First-principles data

According to r²SCAN+rVV10, ordered SrAl₁.₅Ga₂.₅S₇ (space group P1) has a mixing energy relative to SrGa₄S₇ and SrAl₄S₇ in the C2/c structure of 0.678 meV per atom.